RPBE//r²SCAN+rVV10 gives the reaction ZnEt* → Zn* + Et* (further dissociation; following ZnEt2 → ZnEt* + Et*; the grafted Zn is bonded to one Ge of the surface) on uncovered Ge(100)-p(2×2) with buckled surface dimers (surface supercell of 1.28 nm²) (remark: not checked against measurements) a reaction barrier of 0.83 eV and a backward reaction barrier of 0.97 eV.
RPBE//r²SCAN+rVV10 gives the reaction CH3* + H* → CH4(g) (recombinative desorption) at two top atoms that face each other across a trough (Si-CH3 and Ge-H) on otherwise passivated Si(110):H surface (simulation cell of area 1.25 nm²) (remark: r2SCAN+rVV10 missed its lab check on barriers) a ΔE‡ from the start of the reaction path of 2.49 eV and a transition-state energy relative to the adsorbed products of 1.22 eV.
HSE06-D3(BJ)//r²SCAN+rVV10 with a ωB97M-V cluster correction gives the etch step (*NH)SiF(CH3)2 + HCl(g) → *NH2 + SiClF(CH3)2(g) (HCl breaking the last Si-N back bond) on α-cristobalite SiO2(101) surface with 4.9 single silanols/nm² (in-plane cell area of 1.63 nm²) (remark: r2SCAN+rVV10 missed its lab check on barriers; a higher saddle may lie on the way; the saddle covers only a later part of the step) an activation energy from the adsorbed state of 0.72 eV and a transition-state energy relative to the separated reactants of 0.18 eV.
RPBE//r²SCAN+rVV10 predicts that the etch step (*Si)(*SiF)SiF2 + H2O(g) → (*Si)SiF2(OH) + *SiHF (H2O breaking the Si-Si chain bond; once the site has reacted with 1 F2) on Si(110), with one F on each top Si atom (1.25 nm² cell) (remark: r2SCAN+rVV10 missed its lab check on barriers) has an activation energy from the adsorbed state of 1.87 eV, a transition-state energy relative to the separated reactants of 1.83 eV and a ΔE‡_rev of 1.66 eV.